Calculated properties

With HSE06 + one-dimensional multiphonon theory, we obtain for a missing In atom neighboring Si incorporated on the Ga sublattice (v_In–Si_Ga) in InGaZnO4 [#10] (cation-ordered, 6-fold O-coordinated In site at a mean 2.19 Å, total moment 1 μB (charge +1) and 2 μB (charge 0), metastable at charges +1 and 0) (remark: the same atoms are lower as another defect; may be a broken-symmetry spin state; one charge is never the lowest (negative U); depends on the cell's size; from an extrapolated curve; such values missed their lab check badly, and real capture can be far faster) a hole-capture cross section of the 0 charge state at room temperature, direct multiphonon process of 1e-16 cm², a hole-capture cross section of the 0 charge state at 150 K, direct multiphonon process of 1.5e-17 cm², a hole-capture cross section of the 0 charge state at 450 K, direct multiphonon process of 2.5e-16 cm², a nonradiative hole capture coefficient at room temperature, direct multiphonon emission, for a centre initially in charge state 0 of 8.4e-10 cm³/s and an activation energy of the hole capture cross section near 300 K for charge state 0 of 0.06 eV. With LDA, we obtain for polar orthorhombic (Pca21) Hf0.5Zr0.5O2 with Eu on 6.25% of the cation sites and compensating vacancies on 1.56% of the O sites (stress-free, one quasi-random Hf15Zr15Eu2O63 cell, uniform polarization reversal with the polar and spacer layers swapping roles) (remark: the same calculation in r2SCAN+rVV10 missed its lab check; real films switch at far lower fields) an ideal coercive field from the steepest point of the switching energy profile, forward of 9.8 MV/cm and an intrinsic coercive field from the maximum slope of the switching path, backward of 6.7 MV/cm. Calculations on H3O⁺-promoted acid hydrolysis of the Si-F bond of the halogen-etched Si model cluster Si(SiH3)3-F in water (6 additional explicit water molecules, 1 M etchant, associative pathway, not the lowest path found) with LC-ωPBE-D3(BJ)/SMD//B3LYP-D4 (remark: this method missed its lab check; rough, as a constrained structure stands in for a saddle; probably too high, as the hydronium must stay beside the bond) yield an activation free energy at 25 °C (largest rise from the reactants or any earlier minimum) of 62.8 kJ mol⁻¹. Calculations on a C atom (bonded to 2 C and F) of intact adsorbed hexafluorobutadiene on bare AlN(10-10) (coverage 1.08 per nm²) with HSE06 ΔSCF on r2SCAN+rVV10 geometries (remark: not checked against measurements; at best metastable, as a reacted form is lower; less sure, as electrons probably drifted into a level that the hole pulls down) yield a C 1s BE shift referenced to C bonded to 2 C and F in gas-phase C4F6 of -1.85 eV. Calculations on a Zn atom (neighbours O at 1.97, 2.04, 2.09 and 2.25 Å; H at 1.73 Å; nearest metal Zn at 3.16 Å; 1.73 Å from the defect) at interstitial H (charge -1; as H on metal; nearest metals Zn at 1.7 Å, In at 2.0 Å, Ga at 3.0 Å, In at 3.3 Å and Zn at 3.4 Å) in amorphous mixed oxide of indium, gallium and zinc in the atomic proportions 3:2:1 with r2SCAN (remark: not checked against measurements; a learned potential made the glass; usually not the lowest form at this charge; includes a lasting rearrangement of the glass; without the cell's charged background, about 0.2 eV higher per unit of positive charge; with the core hole its sign may differ) yield an initial-state ΔBE(Zn 1s) vs. the Zn mean in the defect-free film of 0.11 eV and a ΔE_B(Zn 1s, initial state) with respect to the same site in the defect-free cell of 0.06 eV. Calculations on a Ga atom (neighbours O at 1.82, 1.83, 1.87 and 1.88 Å; nearest metal Ga at 2.99 Å; 4.13 Å from the defect) at an O vacancy with one H 3.0 Å away (charge 0; as H on metal; the missing O was bonded to 3 Ga; the metals nearest to the vacant site are Ga at 1.2 Å, Ga at 1.8 Å, Ga at 2.5 Å, Ga at 3.1 Å and Ga at 3.2 Å) in am-Ga2O3 with HSE06 on r2SCAN geometries (remark: not checked against measurements; a learned potential made the glass; this method's Ga and In couplings were 30 to 70% too small in two measured radicals; the isotropic part lacks core polarization; this form is never the stable one in HSE06) yield a ⁶⁹Ga isotropic hyperfine coupling constant of 35.9 MHz, a smallest-magnitude ⁶⁹Ga A-tensor principal value of 34.0 MHz, a ⁶⁹Ga hyperfine tensor eigenvalue of second-largest magnitude of 34.8 MHz and a largest-magnitude principal component of the gallium-69 hyperfine interaction of 39.0 MHz. Calculations on Rh diffusion via vacancies in HfB2 [#191] (substitutional on the Hf site, paired with V_Hf) with PBEsol on r2SCAN geometries (remark: the same calculation in r2SCAN missed its lab check; may not be converged with the cell's size) yield an activation energy of diffusion at a fixed vacancy concentration of 4.69 eV. With LDA, we obtain for B-substituted rutile TiO2 with interstitial hydrogen (16-f.u. supercell, 1 B_Ti, 1 H_i) (lowest-energy configuration found, relaxed to zero stress, space group P1, parent rutile axes with a ≤ b) (remark: the same calculation in PBEsol on the r2SCAN+rVV10 structure missed its lab check; the rutile cell can't hold a distortion that may lower it) an electronic dielectric constant along a of 6.88, an ion-clamped dielectric constant along b of 6.92 and an ε^∞_cc of 8.07.